According to optPBE-vdW, LaPrLi₂In₁₀ (#139) (remark: doubtful: it includes the strain energy of another functional's geometry) has a formation energy referenced to the P4/mmm phases of LaLiIn₅ and PrLiIn₅ of -0.712 meV per atom.